Computed values

1. Mg/Zr co-substituted GaN in the layered hexagonal phase, kept flat, with cation-site fractions of 4.17% and 4.17%, respectively, stress-free, one quasi-random Ga44Mg2Zr2N48 cell: r2SCAN+rVV10 volume per cation site 22.51 Å³, c/a ratio 1.406
2. polar Pca2₁ phase of Hf0.5Zr0.5O2 with 6.25 cat.% Al and compensating vacancies on 1.56% of O sites, (001) film at -2% biaxial strain, one quasi-random Hf15Zr15Al2O63 cell, lowest unconstrained path found for polarization reversal in 32 formula units: r2SCAN+rVV10 volume per cation site (at the transition state) 32.35 Å³, computed band gap (at the transition state) 3.96 eV